Calculated properties

[r2SCAN] Ga2ZrO5 [Pbam]: volume = 10.4 Å3/atom
[r2SCAN] TaReB4 [Pmma]: mass density = 11.76 g cm⁻³, E_coh per atom = 7.15 eV per atom, D(EF) = 0.155 per eV per atom
[r2SCAN] AuAlSi2 [Pm]: volume = 19.0 Å3/atom
[r2SCAN] MnIrPt [P4mm]: bulk modulus = 229 GPa
[HSEsol] KTaS4 [P1]: formation energy per atom = -0.96 eV per atom
[r2SCAN+rVV10] SnMo3SiN5 [P-1]: volume = 11.8 Å3/atom
[r2SCAN+U] YCrSbO6 [Cc]: volume = 12.2 Å3/atom
[r2SCAN] BaBiSnF7 [R-3]: formation energy per atom = -3.01 eV per atom
[r2SCAN] ScAlTiO5 [P-1]: volume = 11.3 Å3/atom
[r2SCAN] β-NaBH4 [P42/nmc]: net spin moment = 0.00 μB per atom
[r2SCAN] Fe6CoRh5 [Immm]: mass density = 9.60 g cm⁻³, E_hull (compound itself excluded from the hull) = 11 meV/atom, E_coh per atom = 5.21 eV per atom, D(EF) = 0.79 per eV per atom
[r2SCAN] HfTi5Cr6Ge6 [Amm2]: largest atom-resolved magnetic moment = 2.46 μB, saturation magnetisation μ_0M_s = 0.46 T, absolute spin polarisation at the Fermi level = 6 %, lowest energy among non-FM spin configurations, referenced to FM = 92 meV per magnetic atom
[PBEsol+DMFT at 600 K with a fixed double counting] Nb6GaC4 [Cmcm]: relative DMFT spectral weight of the magnetic ions at the poorer gap edge (taken as 0 for no gap or a gap set by a wide band) = 0.00 %
[HSE06 fit to orders, Monte Carlo] Fe2OF4 [P21/c], transition: Néel: Néel temperature from HSE06 energy mapping = 244 K
[HSE06] Cs10MoAs14O3SI2 [P1]: calculated direct band gap = 1.34 eV, calculated fundamental gap including spin–orbit effects = 1.27 eV
[r2SCAN+rVV10] CoZnPF [I4/mmm] (remark: the magnetic order is undecided): largest atom-resolved magnetic moment = 0.06 μB, saturation magnetisation μ_0M_s = 0.01 T, absolute spin polarisation at the Fermi level = 8 %, lowest energy among non-FM spin configurations, referenced to FM = 0.0 meV per magnetic atom
[r2SCAN] Ag2Zn2SiO5 [Cmcm]: formation energy per atom = -1.53 eV per atom
[r2SCAN] BaNb2Ni [P4/nmm]: formation energy per atom = 0.12 eV per atom
[r2SCAN] BaLa2Se4(100) slab [I-42d] (remark: perhaps lowered by a distortion): surface energy = 0.63 J/m^2
[r2SCAN] Ba5Zr2P3 [Imma]: volume = 38.5 Å3/atom
[r2SCAN] Fe4Ni2Pt [P4/mmm]: mass density = 9.65 g cm⁻³, E_hull (compound itself excluded from the hull) = 208 meV/atom, E_coh per atom = 4.78 eV per atom, D(EF) = 0.66 per eV per atom
[r2SCAN+U] Mn2Fe8O5(PO4)5 [C2/c]: formation energy per atom = -2.12 eV per atom
[r2SCAN] Rb3NiO2 [P41212] (remark: the magnetic order is undecided): largest atom-resolved magnetic moment = 0.82 μB, saturation magnetisation μ_0M_s = 0.08 T, lowest energy among non-FM spin configurations, referenced to FM = 0.0 meV per magnetic atom
[r2SCAN+rVV10] Sr2ZnGeS5 [P21/c]: mass density = 3.64 g cm⁻³, E_hull (compound itself excluded from the hull) = 11 meV/atom, E_coh per atom = 4.27 eV per atom